Computed values

* IGZO (ZnInGaO4) [R3m], Al-on-Zn substitution, ordered host, 1×10²⁰ defects per cm³ in charge state +1, excluding free-carrier scattering: PBEsol (partly with r2SCAN force constants) + T-matrix and Boltzmann transport (remark: the same calculation in r2SCAN missed its lab check on dopants that give free carriers; the real, disordered material conducts heat much less well) average phonon-defect scattering rate at 1.5 THz due to the mass difference only 0.18 ns⁻¹